First-principles data

At the r2SCAN meta-GGA level, cubic barium zirconate (Pm-3m) (+2% uniaxial strain along [001]) shows a strain energy E_s of 4.889 meV per atom and a stress along the uniaxial loading direction (positive for tension) of 5.119 GPa. At the r2SCAN+SOC level, Pt2Ti3Si (P4/mmm) shows a formation energy per atom of -0.83 eV per atom. At the DD-RSH-CAM level, BeLiN (P63/mmc) shows a calculated electronic band gap of 5.50 eV. According to PET-OMat-S (machine-learned potential), CoMnSrP2 (I-4m2) has a formation energy per atom of -0.86 eV per atom. According to MACE-MPA-0 (machine-learned potential), MnPt7 (Fm-3m) (remark: not the ground state) has a bulk modulus B of 244 GPa. At the SevenNet-l3i5 (machine-learned potential) level, NiTi2Si (P4/mmm) shows a formation energy per atom of -0.63 eV per atom. At the HSE06 hybrid DFT level, Sn5GeSi3C (Cm) (-4.5% biaxial strain in the (001) plane, other dimensions held) shows a calculated electronic band gap of 0.00 eV. At the optB88-vdW level, SnCdNa2Se4 (I-4) shows a formation energy per atom of -0.73 eV per atom. At the MACE-MPA-0 (machine-learned potential) level, Ag2AuTlTiTe4 (P-42m) shows an atomic volume of 34.9 A^3/atom. According to HSE06 hybrid DFT, zeta′-SnAu5 (+1.5% uniaxial strain along [0001], other dimensions held) (remark: without LO-TO splitting) has a highest phonon wavenumber at q = 0 (without LO–TO splitting) of 121 1/cm. At the rMS-RPBEl level, ZnLuMg (P-62m) shows a formation energy per atom of -0.24 eV per atom. According to r2SCAN meta-GGA, BiZnHf (I4/mmm) (remark: without LO-TO splitting) has a highest phonon wavenumber at q = 0 (without LO–TO splitting) of 173 1/cm. At the DFT (PBEsol) level, Al6Cu2RhPt3 (I4mm) (+1% biaxial strain in the (001) plane) shows a minimum optical phonon frequency ω_min at the Γ point (imaginary modes negative) of 36.77 1/cm. According to DFT (PBEsol), SnSi5C6 (P31m) has a bulk modulus B of 206 GPa. According to DFT-LDA, 9R-barium ruthenate (-3.6% uniaxial strain along [11-20]) has a strain energy E_s of 9.595 meV per atom and a stress along the uniaxial loading direction (positive for tension) of -6.717 GPa. According to r2SCAN meta-GGA, ordered LaAl0.25Ga0.75 (Cm) (-1% biaxial strain in the (001) plane) (remark: without LO-TO splitting) has a highest phonon wavenumber at q = 0 (without LO–TO splitting) of 279 1/cm. At the r2SCAN meta-GGA level, SnHgCuAuS4 (I-4) shows a formation energy per atom of -0.28 eV per atom. At the PET-MAD-S 1.6+D3(BJ) (machine-learned potential) level, wurtzite mercury sulfide shows a formation energy per atom of -0.27 eV per atom. In the lab, HgS (phase not stated) shows a formation enthalpy of -58.2 kJ/mol (298 K). At the r2SCAN meta-GGA level, ordered IrPTe0.5S0.5 (P21) shows a direction-averaged hole mass m_h (harmonic mean) of 0.512 m_0, a maximum phonon frequency at Γ (simulation cell) of 426.2 1/cm and an IrPTe–IrPS mixing energy (P213 endmembers as reference) of 91.10 meV per atom. At the DFT-LDA level, ScAlN2 (I41/amd) (-0.75% biaxial strain in the (001) plane) shows a calculated direct gap E_g,dir of 0.939 eV. At the DFT (PBEsol) level, Ag3ZnCa8 (P422) (remark: doubtful: the cell and its end members may not have kept one structure) shows a Ca2Ag–Ca2Zn mixing energy (I4/mcm endmembers as reference) of -0.547 meV per atom. At the HSE06 hybrid DFT level, Si3GeC6 (Cm) (+1.5% biaxial strain in the (100) plane) shows a maximum distance from C to its first-shell neighbors of 1.944 angstrom and an out-of-plane strain ε_⊥ for the (100) orientation of -0.591 %. According to r2SCAN meta-GGA, GaZnBa (P63/mmc) (on the lattice of SrZnGa) has an average nearest-neighbor distance of 2.850 angstrom and an average distance from the Ba site to its 12 nearest neighbors of 3.366 angstrom. According to WC, RuTa2 (P4/mmm) has a N(E) within ~0.2 eV of E_F of 0.828 states/eV per atom. At the DFT (PBEsol) level, Ag2CsI3 (Immm) shows a mean electronic dielectric constant ε_∞ of 5.081 and a direction-averaged n(0) of 2.254. According to PET-MAD-S 1.6 (machine-learned potential), ordered PdGe0.2Si0.8 (P4/mmm) has an atomic volume of 14.5 A^3/atom. According to DFT (PBEsol), WMoSiGe3 (Amm2) has a N(E) within ~0.2 eV of E_F of 0.196 states/eV per atom, a Voigt–Reuss–Hill shear modulus of 160.0 GPa, an E_VRH of 377.1 GPa, an isotropically averaged Drude plasma energy of 2.448 eV, an orientationally averaged ρλ figure of merit of 50.38 10⁻¹⁶ Ω m² and a ν_H of 0.178. At the HISS level, ordered In0.5Ga0.5As0.25Sb0.25P0.5 (Pm) (at 2 GPa) shows an atomic volume of 24.5 A^3/atom. At the r2SCAN meta-GGA level, KCu2NbS4 (Ama2) shows an atomic volume of 23.6 A^3/atom. At the SevenNet-0 (machine-learned potential) level, ordered Mg0.25Hg0.125Zn0.625Se (P3m1) (-1.5% uniaxial strain along [11-20]) shows an atomic volume of 25.2 A^3/atom. At the DFT-LDA level, InRbI2 (C2/c) (remark: doubtful) shows an average electron effective mass of 0.40 m_0. At the r2SCAN meta-GGA level, ordered BaAl2Si1.5Sn0.5 (P-4m2) shows a formation energy per atom of -0.24 eV per atom.